HSE06 run on CuAu-I ordered InGaAs2 (space group P-4m2), Ca migration by the interstitial mechanism, an ordered alloy, path: the lowest for long-range travel within one plane, charge +2 (remark: a rival form or path lies close; not checked against measurements) finished: lowest eigenvalue of the saddle-point elastic dipole tensor relative to the orientation-averaged ground state (positive for lattice expansion) = -4.4 eV, ΔP_2 (ΔP_1 ≤ ΔP_2 ≤ ΔP_3), principal values of the saddle-point elastic dipole minus the orientation-averaged ground-state dipole, positive = expansive = 5.5 eV, largest eigenvalue of ΔP_ij = P_ij(saddle) − ⟨P_ij(ground state)⟩ averaged over orientations (positive for lattice expansion) = 7.3 eV
HSE06 run on wurtzite beryllium oxide (space group P6₃mc), Cu interstitial migration, path: the lowest for long-range travel within one plane, charge 0 (remark: a rival form or path lies close; the supercell may bias an open shell's anisotropy; not checked against measurements) finished: lowest eigenvalue of the saddle-point elastic dipole tensor relative to the orientation-averaged ground state (positive for lattice expansion) = -1.3 eV, ΔP_2 (ΔP_1 ≤ ΔP_2 ≤ ΔP_3), principal values of the saddle-point elastic dipole minus the orientation-averaged ground-state dipole, positive = expansive = -1.1 eV, largest eigenvalue of ΔP_ij = P_ij(saddle) − ⟨P_ij(ground state)⟩ averaged over orientations (positive for lattice expansion) = 7.0 eV
r2SCAN run on zincite (zinc oxide), diffusion of the Cd_Zn-V_Zn complex, path: the lowest for long-range travel, charge -2 (remark: a rival form or path lies close; not checked against measurements) finished: lowest eigenvalue of the saddle-point elastic dipole tensor relative to the orientation-averaged ground state (positive for lattice expansion) = -4.2 eV, ΔP_2 (ΔP_1 ≤ ΔP_2 ≤ ΔP_3), principal values of the saddle-point elastic dipole minus the orientation-averaged ground-state dipole, positive = expansive = 0.6 eV, largest eigenvalue of ΔP_ij = P_ij(saddle) − ⟨P_ij(ground state)⟩ averaged over orientations (positive for lattice expansion) = 3.5 eV
r2SCAN run on 3C-silicon carbide, diffusion of the Al_Si-V_Si complex, path: the lowest for long-range travel, charge -1 (remark: a change of spin could lower the barrier; the pair may not be bound; not checked against measurements) finished: lowest eigenvalue of the saddle-point elastic dipole tensor relative to the orientation-averaged ground state (positive for lattice expansion) = 5.2 eV, ΔP_2 (ΔP_1 ≤ ΔP_2 ≤ ΔP_3), principal values of the saddle-point elastic dipole minus the orientation-averaged ground-state dipole, positive = expansive = 12.0 eV, largest eigenvalue of ΔP_ij = P_ij(saddle) − ⟨P_ij(ground state)⟩ averaged over orientations (positive for lattice expansion) = 30.7 eV
DD-r²SCAN run on zinc-blende AlAs (space group F-43m), Ge migration by the vacancy mechanism, path: the lowest for long-range travel, on Al's site, paired with a vacancy of Al, charge -2 (remark: not checked against measurements) finished: lowest eigenvalue of the saddle-point elastic dipole tensor relative to the orientation-averaged ground state (positive for lattice expansion) = -3.6 eV, ΔP_2 (ΔP_1 ≤ ΔP_2 ≤ ΔP_3), principal values of the saddle-point elastic dipole minus the orientation-averaged ground-state dipole, positive = expansive = -1.8 eV, largest eigenvalue of ΔP_ij = P_ij(saddle) − ⟨P_ij(ground state)⟩ averaged over orientations (positive for lattice expansion) = 5.1 eV
PBEsol run on monoclinic zirconia (space group P2₁/c), Pd interstitial migration, path: the lowest for long-range travel within one plane, charge +2 (remark: not checked against measurements) finished: lowest eigenvalue of the saddle-point elastic dipole tensor relative to the orientation-averaged ground state (positive for lattice expansion) = -3.8 eV, ΔP_2 (ΔP_1 ≤ ΔP_2 ≤ ΔP_3), principal values of the saddle-point elastic dipole minus the orientation-averaged ground-state dipole, positive = expansive = 11.3 eV, largest eigenvalue of ΔP_ij = P_ij(saddle) − ⟨P_ij(ground state)⟩ averaged over orientations (positive for lattice expansion) = 28.8 eV
r2SCAN run on rock salt zirconium nitride (space group Fm3̄m), diffusion of the Ge_Zr-V_Zr complex, path: the lowest for long-range travel (remark: a rival form or path lies close; not checked against measurements) finished: lowest eigenvalue of the saddle-point elastic dipole tensor relative to the orientation-averaged ground state (positive for lattice expansion) = 3.3 eV, ΔP_2 (ΔP_1 ≤ ΔP_2 ≤ ΔP_3), principal values of the saddle-point elastic dipole minus the orientation-averaged ground-state dipole, positive = expansive = 8.2 eV, largest eigenvalue of ΔP_ij = P_ij(saddle) − ⟨P_ij(ground state)⟩ averaged over orientations (positive for lattice expansion) = 22.9 eV
PBEsol run on zinc-blende InP (space group F-43m), Sn migration by the interstitial mechanism, path: the lowest for long-range travel, charge 0 (remark: a rival form or path lies close; the same calculation in r2SCAN missed its lab check) finished: lowest eigenvalue of the saddle-point elastic dipole tensor relative to the orientation-averaged ground state (positive for lattice expansion) = -1.8 eV, ΔP_2 (ΔP_1 ≤ ΔP_2 ≤ ΔP_3), principal values of the saddle-point elastic dipole minus the orientation-averaged ground-state dipole, positive = expansive = -0.8 eV, largest eigenvalue of ΔP_ij = P_ij(saddle) − ⟨P_ij(ground state)⟩ averaged over orientations (positive for lattice expansion) = 3.2 eV